Within DFT-HSE06, the (100) surface of Rb2CrCl4 (rubidium tetrachlorochromate(II)) (#139) (12.4 Å film) (remark: doubtful) is found to have an electron affinity of 2.9 eV. The (100) surface of BaYNO (#29) (3.6 Å film) was studied in DFT-PBEsol, where its electron affinity equals 1.6 eV. The (110) surface of KAuC2 (#123) (12.0 Å film) was studied in DFT-HSE06, where its electron affinity equals 2.7 eV. Within DFT-PBEsol, the (110) surface of PbO2 (lead dioxide) (#87) (15.9 Å film) is found to have an electron affinity of 7.1 eV. Within r2SCAN+D3(BJ), the (110) surface of Ag2SnTiS4 (#31) (10.5 Å film) is found to have an electron affinity of 4.1 eV. The (100) surface of Hg5S3Se2 (#5) (4.7 Å film) was studied in DFT-HSE06, where its electron affinity equals 3.3 eV. The (11-20) surface of AlB3As4 (R3m) (8.7 Å film) was studied in DFT-PBEsol, where its electron affinity equals 4.7 eV. Within DFT-r2SCAN, the (010) surface of SnGeSeTe (#160) (6.3 Å film) is found to have an electron affinity of 4.1 eV. The (110) surface of Cd2SeTe (#26) (11.5 Å film) was studied in DFT-r2SCAN, where its electron affinity equals 4.1 eV. The (10-10) surface of ScAl5N6 (#157) (4.8 Å film) was studied in DFT-PBEsol, where its electron affinity equals 3.5 eV. Within r2SCAN+D3(BJ), a sheet of Bi5SbS4Te5 (Cm) (1 layer) is found to have an electron affinity of 4.6 eV. Within DFT-r2SCAN, the (11-20) surface of CsNa5Bi2 (P3m1) (5.4 Å film) is found to have an electron affinity of 2.2 eV. Within DFT-r2SCAN, the (11-20) surface of BaOsCoO6 (#149) (10.2 Å film) is found to have an electron affinity of 5.2 eV. Within DFT-PBEsol, a (110) film of MgSbSe2Br (about 11 Å thick (on the ordered crystal's own axes), with Cl for the outermost Br) is found to have an electron affinity of 4.2 eV. The (11-20) surface of CsAcS2 (R-3m) (6.6 Å film) was studied in r2SCAN+rVV10, where its electron affinity equals 1.8 eV. The (010) surface of SnZnGe2O6 (#15) (10.2 Å film) was studied in DFT-HSE06, where its electron affinity equals 3.6 eV.